Simulation summary

| compound | space group | system | theory | remark | result |
|---|---|---|---|---|---|
| gas-phase oxidative addition TaHCp2 + PH3 → TaH2(PH2)Cp2 | - | - | ωB97M-V//ωB97X-D3(BJ) | this method missed its lab check on transition metals' reaction enthalpies; strong spin-orbit coupling is left out | reaction enthalpy at 298 K -133.2 kJ/mol; Gibbs energy of reaction at 100 °C and 1 bar -66.8 kJ/mol; Gibbs energy of reaction at 200 °C and 1 bar -49.0 kJ/mol; Gibbs energy of reaction at 300 °C and 1 bar -31.3 kJ/mol; Gibbs energy of reaction at 400 °C and 1 bar -13.8 kJ/mol |
| the gas-phase ion-pair formation e⁻ + TeMe(OSiMe3) → Te(OSiMe3)⁻ + CH3⁺ + e⁻ | - | - | CCSD(T)//ωB97X-D3(BJ) | not checked against measurements | thermochemical threshold energy at 0 K 9.99 eV |
| cobalt silicide (CoSi) | P213 | free-standing (111) slab, 0.76 nm thick,, non-symmetric slab of 12 atomic layers, top terminated by Co at 0.71 Å above the next Si plane, ordered F adsorbate layer at 3 atoms/nm² on that face, 300 K, conduction along [1-21] | PBEsol on rescaled r2SCAN geometries | not checked against measurements; functionals differ widely on its moments | ballistic conductance per width 2.75 G₀/nm; ballistic conductance per cross-sectional area 0.280 ×10¹⁵ S/m²; ratio to the bulk's ballistic conductance per area 3.65; ratio to the bulk's conductivity (at the same constant relaxation time) 2.53; share of the ballistic conductance in the majority spin channel 43 %; ratio to the clean film's ballistic conductance (along the same crystal direction) 0.985 |
| gaseous SiH3(dmae) | - | name: (2-dimethylaminoethoxy)silane | binary-encounter-Bethe (BEB) theory on G0W0 levels//ωB97X-D3(BJ) | not checked against measurements | total electron-impact ionization cross section at 10 eV 0.127 Å²; total electron-impact ionization cross section at 12 eV 0.648 Å²; total electron-impact ionization cross section at 15 eV 2.44 Å²; total electron-impact ionization cross section at 20 eV 6.75 Å²; total electron-impact ionization cross section at 30 eV 13.3 Å²; total electron-impact ionization cross section at 50 eV 18.6 Å² |